Crystal	Case	Method	Remark	Result
H2S adsorbed on hydroxylated monoclinic HfO2(001), with 7.6 bridging OH per nm²	coverage 0.95 per nm², intact	ωB97M-V//r²SCAN+rVV10	not checked against measurements	adsorption energy, negative when adsorption is favourable -0.62 eV
clean amorphous Al2O3 with adsorbed H2S	intact molecule, surface coverage 0.90 nm^-2	HSE06-D3//r²SCAN+rVV10	not checked against measurements; one small patch, and a learned potential made the glass; at best metastable, as a reacted form is lower in r2SCAN+rVV10	adsorption energy, negative when adsorption is favourable -0.90 eV
AlI/Mo(110)	-	RPBE//rev-vdW-DF2	the same calculation in rev-vdW-DF2 missed its lab check	surface binding energy of the adsorbate, Eb (negative if bound) -2.39 eV; ΔEf (vs. Al(s), HI(g), H2(g)) -1.98 eV
COF2 adsorbed on α-cristobalite SiO2(101) with 4.9 single silanols per nm²	coverage 0.61 per nm², intact	RPBE-D3//r²SCAN+rVV10	the same calculation in r2SCAN+rVV10 missed its lab check; at best metastable, as a reacted form is lower in r2SCAN+rVV10	adsorption energy, negative when adsorption is favourable -0.27 eV
CF4 on the bare p(2×2)-reconstructed Si(100) surface with buckled dimers	intact molecule, surface coverage 0.85 nm^-2	ωB97M-V//r²SCAN+rVV10	the same calculation in r2SCAN+rVV10 missed its lab check	adsorption energy, negative when adsorption is favourable -0.23 eV
NH3 adsorbed on bare β-Si3N4(10-10)	coverage 0.76 per nm², intact	RPA+rSE@PBEsol//r²SCAN+rVV10	not checked against measurements	adsorption energy, negative when adsorption is favourable -2.07 eV
Mo(CO)6 on the rutile TiO2 (110) surface, bare	intact molecule, surface coverage 0.87 nm^-2	rev-vdW-DF2//r²SCAN+rVV10	not checked against measurements; depends on the slab's thickness	adsorption energy, negative when adsorption is favourable -0.65 eV
Sn(NMe2)4 adsorbed on hydroxylated monoclinic ZrO2(-111), with 4.5 bridging OH per nm²	intact molecule, surface coverage 0.75 nm^-2	ωB97M-V//r²SCAN+rVV10	not checked against measurements; a bond of the surface opens	adsorption energy, negative when adsorption is favourable -2.38 eV
SiMe3F adsorbed on bare Ru(0001)	coverage 0.99 per nm², intact	vdW-DF2	the same calculation in r2SCAN+rVV10 missed its lab check; at best metastable, as a reacted form is lower in r2SCAN+rVV10	adsorption energy, negative when adsorption is favourable -0.42 eV
WO2F/W(110)	-	optB88-vdW//rev-vdW-DF2	the same calculation in rev-vdW-DF2 missed its lab check	surface binding energy of the adsorbate, Eb (negative if bound) -5.16 eV; ΔE_form (ref. W(s), HF(g), H2O(g), H2(g)) -3.74 eV
atomic H adsorbed on TiN(111), with a full layer of O in the places of the next N, and H on one O in three	coverage 1.08 per nm²	r²SCAN+rVV10	not checked against measurements; an idealized termination; at best metastable, as a reacted form is lower in r2SCAN+rVV10	adsorption energy, negative when adsorption is favourable -1.80 eV; adsorption energy per half H2 molecule consumed, free H2 as reference 0.53 eV